Simulation summary

rutile SnO$_{2}$ [No. 136], tin-site zinc ($\mathrm{Zn_{Sn}}$), charge +1, spin 3/2, about Cs symmetry, nucleus: Sn with 6 O at 2.03 to 2.07 Å, 4.71 Å from the atom with the most spin, mean of 2 alike by HSE (remark: a lower, rearranged state exists; the isotropic part lacks core polarization) => Fermi contact term of the ¹¹⁹Sn hyperfine interaction 7.31 MHz, axial component b of the tin-119 hyperfine tensor (A∥ = A$_{iso}$ + 2b) 0.11 MHz